Simulation summary

Task: estimate the DD-r2SCAN + one-dimensional multiphonon theory with HSE06 coupling result for a selenium dopant on an arsenic site next to hydrogen in an interstitial position in cubic GaAs (M_tot = 0 μ_B at q = +2, M_tot = 1 μ_B at q = +1, metastable state at q = +1) (remark: one charge is never the lowest (negative U); the pair isn't bound at some charges; from an extrapolated curve; such values missed their lab check badly, and real capture can be far faster).
Answer: direct multiphonon capture cross-section at 300 K (electron capture at charge +2) 1.7e-13 cm²

Task: estimate the hybrid DFT (HSE06) result for interstitial O in amorphous Ga-Zn oxide (Ga:Zn = 1:1) (at a site where it rests at charge 0 as a peroxide ion, with O bonded to Ga at 1.93 Å, Zn at 2.02 Å, and O bonded to Zn at 1.96 Å, Zn at 1.96 Å, Fermi level at the conduction band minimum, against ½O2) (remark: a learned potential made the glass; not checked against measurements, and a related check on crystals missed; a single hole may be bound too weakly; one site in one model; may include the glass's own relaxation).
Answer: formation energy (charge -1) 0.17 eV

Task: estimate the r2SCAN+rVV10 result for single-layer α-In₂Se₃-structured Ga₂S₂Se with atomic planes S/Ga/S/Ga/Se from the bottom up (geometry optimized from a polar guess, CN 4 metal at the bottom and CN 6 metal at the top) (remark: not checked against measurements).
Answer: thickness between its outer atomic planes 5.99 Å, height of the middle anion above the metals' mean 0.337 Å, out-of-plane 2D polarization (positive upward) -11.45 pC/m and electrostatic potential step (vacuum above minus below) -1.293 V

Q: What does DFT (r2SCAN) give for O-vacancy defect near the interface of an amorphous La₂O₃ film on amorphous SiO₂ (3.3 Å deep in the a-SiO₂ layer measured from interface 2, bonded to 2 Si) (remark: one site in one model; shallow levels aren't counted; a nearby site is lower; a lower state of another sort isn't counted)?
A: The stable charge with the Fermi level at the VBM of amorphous La2O3 is 2 e and the stable charge with the Fermi level at the CBM of amorphous La2O3 is 0.00 e.

Q: What does RPBE give for Ru (No. 225) (at a constant hydrostatic pressure of 8 GPa)?
A: The lattice constant a is 3.796 Å.

Q: What does rev-vdW-DF2 give for subsurface interstitial O under the Si/Ti-terminated C54-TiSi2(131) surface (axes a < b < c, 1.4 O atoms/nm², most stable site 2.15 to 4.3 Å deep)?
A: The vibrational frequency of O in the fixed host (lowest of three modes) is 351 cm⁻¹, the vibrational frequency of O in the fixed host (middle of three modes) is 442 cm⁻¹ and the vibrational frequency of O in the fixed host (highest of three modes) is 571 cm⁻¹.

Task: estimate the ωB97M-V/SMD//B3LYP-D4 result for Si–H bond cleavage by water, assisted by aqueous H₃PO₄, in SiH₂(SiH₃)-H (a cluster model of Si) (explicit solvation by 3 extra waters, 1 molar etchant, direct channel, not via an adduct) (remark: this method missed its lab check).
Answer: gas-phase electronic part of the Gibbs energy barrier at 25 °C 96.7 kJ/mol, continuum solvation part of the Gibbs energy barrier at 25 °C -11.1 kJ/mol, zero-point part of the Gibbs energy barrier at 25 °C -0.8 kJ/mol, thermal enthalpy part of the Gibbs energy barrier at 25 °C -1.9 kJ/mol and entropic (-TΔS) part of the Gibbs energy barrier at 25 °C 53.0 kJ/mol

Task: estimate the rev-vdW-DF2 result for adsorbed Mo(PF₃)₆ on the Mo–Si-terminated t-MoSi₂(110) surface (t = tetragonal).
Answer: longest Mo-P bond length within the adsorbate 2.38 Å and longest F-P bond length within the adsorbate 1.59 Å

Task: estimate the binary-encounter-Bethe (BEB) theory on G0W0 levels//ωB97X-D3(BJ) result for gaseous Si(OtBu)2 (name: bis(tert-butoxo)silicon) (remark: not checked against measurements).
Answer: total electron-impact ionization cross section at 70 eV 29.8 Å², total electron-impact ionization cross section at 100 eV 29.0 Å², total electron-impact ionization cross section at 200 eV 23.1 Å², total electron-impact ionization cross section at 500 eV 13.5 Å² and total electron-impact ionization cross section at 1000 eV 8.21 Å²

Task: estimate the r2SCAN on HSE06 geometries result for a vanadium dopant on a silicon site in 3C-SiC (3C polytype, charge -1, spin 1, about Td symmetry, nucleus: V with 4 C at 2.02 Å, part of the defect and with the most spin).
Answer: net spin on the atom (in its Voronoi cell) 1.759 electrons

Q: What does DFT (r2SCAN) give for vacancy-mediated migration of gold in AlV₂C (No. 194) (substituting for Al, as a complex with a vacant Al site) (remark: this method missed its lab check)?
A: The activation energy of diffusion at a fixed vacancy concentration is 0.79 eV.

Task: estimate the HSE06 (relaxed in HSE06) result for interstitial H in amorphous In2O3 (in cells of 150 atoms) (remark: a learned potential made the glass; not checked against measurements; some of its traps are shallow in r2SCAN, and may ionise in a larger cell).
Answer: standard deviation over sites of the energy as a hydroxyl beside two trapped electrons less that as a hydride (charge -1) 0.62 eV